Computed values

Formula & System & Theory & Remark & Result \\
\hline
extra O atom at an interstitial site in a stack of amorphous ZrO2 between TiN(001) electrodes & 3.2 Å inside the electrode from interface 1, 8.6×10¹³ per cm² & LAK & one site in one model & Q_Bader(O) -1.16 e \\
gas-phase reaction Hf(nPr)Cl3 → HfCl3 + nPr & - & r2SCAN-D4//PBE0-D3(BJ) & not checked against measurements & bond dissociation enthalpy at 298 K 286.0 kJ/mol \\
reaction Ru(tmm)(CO)3* → Ru(tmm)(CO)2* + CO* on Ru(0001) & tmm: trimethylenemethane & RPBE//rev-vdW-DF2 & this method puts whole depositions too far uphill & reaction energy with each species adsorbed separately -0.97 eV \\
NH2NH adsorbed on the Hf/N termination of HfN(100) & - & RPBE//rev-vdW-DF2 & the same calculation in rev-vdW-DF2 missed its lab check; the program warned about an electronic state & reaction energy of formation from gaseous NH3 and gaseous H2 0.86 eV \\